Simulation summary

Formula, Space group, Case, Functional, Remark, Result
C15 Co2Ta, -, "Mo-for-Ta substitution (Mo_Ta), 12.5% Mo", DFT-PBE, doubtful, total spin magnetic moment of the cell 5.039 Bohr magnetons
1T-HfSe2, P-3m1, "Sb substituting for Se, 1 in 18", DFT-PBE, doubtful, total spin magnetic moment of the cell 0.000 Bohr magnetons; maximum atom-resolved spin moment 0.000 Bohr magnetons
tetragonal NbKF6, #132, "Mo-for-Nb substitution (Mo_Nb), 1 in 4", DFT-PBEsol, -, total spin magnetic moment of the cell 1 Bohr magnetons; maximum atom-resolved spin moment 0.811 Bohr magnetons
orthorhombic AlGa3As4, #38, "neutral vacancy on the As sublattice (V_As) (next to 2 Al and 2 Ga), 32-atom cell", DFT (LDA), doubtful, total spin magnetic moment of the cell 0.000 Bohr magnetons; maximum atom-resolved spin moment 0.000 Bohr magnetons